DFT results

C substituting for N in RuN2 in Pnnm (12.5% C) was studied in N12, where its DOS within ~0.4 eV of EF equals 0.404 states/eV per atom.